AgTe2F9 [P-1] by r2SCAN meta-GGA => computed gap slope with log volume 0.57 eV, computed least direct gap slope with log volume 0.18 eV
LiHgPO4 [P-421m] by r2SCAN meta-GGA => computed gap slope with log volume -1.67 eV, computed least direct gap slope with log volume -3.54 eV
V2O5 [C2/m] by r2SCAN meta-GGA => computed gap slope with log volume 3.38 eV, computed least direct gap slope with log volume 2.23 eV
Bi2OF4 [C2/c] by r2SCAN meta-GGA => computed gap slope with log volume -1.17 eV, computed least direct gap slope with log volume -0.87 eV
Pb2O3 [R-3] by r2SCAN meta-GGA => computed gap slope with log volume 5.78 eV, computed least direct gap slope with log volume 5.55 eV
CuPdF4 [P21/c] by r2SCAN meta-GGA => computed gap slope with log volume 1.90 eV, computed least direct gap slope with log volume 1.50 eV, log moment slope with log volume 0.21
FeMoO4Cl [P4/nmm] by r2SCAN+U => computed gap slope with log volume 0.92 eV, computed least direct gap slope with log volume 0.89 eV, log moment slope with log volume 0.16
SbF3 [P212121] by r2SCAN meta-GGA => computed gap slope with log volume 0.37 eV, computed least direct gap slope with log volume -0.07 eV
KTlO [C2/m] by r2SCAN meta-GGA => computed gap slope with log volume 0.15 eV, computed least direct gap slope with log volume -1.52 eV